Q: What does BLYP give for TiIrAl5 (space group P4/mmm)?
A: The density of states within about 0.4 eV of the Fermi level is 0.435 states/eV per atom.

Q: What does rVV10 give for the neutral point defect Mo_i in orthorhombic Mo2NbReS8 (space group Pmm2, orthorhombic) (periodic cell with 24 atoms) (remark: doubtful: the cells may differ in a second way, such as a distortion that only some of them made, so their differences needn't come from the stated change)?
A: The density of states within about 0.4 eV of the Fermi level is 0.387 states/eV per atom.